Simulation summary

SrCaCu$_2$O$_4$ [P4/mmm], V$_\text{Ca}^{×}$, periodic cell with 32 atoms
functional: DFT-PBE
DOS near E$_F$ (about ±0.4 eV): 0.353 states/eV per atom

LiHg$_3$(0001) surface [P6$_3$/mmc], 7.1 Å thick film
functional: DFT (LDA)
nearest-neighbor distance averaged over all atoms: 3.000 Å
film thickness t from the outermost nuclear positions: 4.980 Å
minimum atomic pair distance r$_{min}$: 2.933 Å

Ga$_2$CS [R3m], S$_\text{C}^{×}$, vs. pure elements, 28 atoms/cell
functional: PBEsol+D3(BJ)
remark: doubtful: it includes the strain energy of another functional's geometry
E$_f$: -1.18 eV

BaCd$_2$Sb$_2$ [P-3m1], H$_\text{i}^{×}$, vs. pure elements, 30 atoms/cell
functional: PBE+D3(BJ)
remark: doubtful: it includes the strain energy of another functional's geometry
E$_f$: 1.04 eV

Si$_5$GeN$_8$ [Pm], V$_\text{N}^{×}$ (site 2 of 8), vs. pure elements, 28 atoms/cell
functional: DFT-PBE
remark: doubtful: it includes the strain energy of another functional's geometry
E$_f$: 4.86 eV

Cd$_2$Hg$_2$SeTe$_3$ [Cm]
functional: Stillinger-Weber (force field)
bulk elastic modulus: 45 GPa

GaAlN2 [R3m], (11-20) surface, 6.3 Å film
functional: DFT-PBEsol
E$_{vac}$ − E$_{VBM}$: 5.81 eV

MgAl [R-3m], Sn$_\text{Al}$, 1 out of 16
functional: DFT-PBEsol
DOS near E$_F$ (about ±0.4 eV): 0.439 states/eV per atom

Y$_4$Pt$_4$Sn$_3$Ge [P-43m]
functional: MACE-MPA-0 (machine-learned potential)
bulk elastic modulus: 62 GPa

ordered Mg0.5Cd0.5ClBr [Cm, no. 8]
functional: RPBE+D3
hole conductivity effective mass (directional harmonic mean): 1.166 m₀

SnGe$_2$SeTe$_2$(11-20) surface [P3m1], 8.5 Å thick film
functional: DFT-HSE06
theoretical band gap E$_g$: 1.12 eV

BiRuO$_3$(11-20) surface [R3c], 11.6 Å thick film
functional: RPBE
work function: 4.60 eV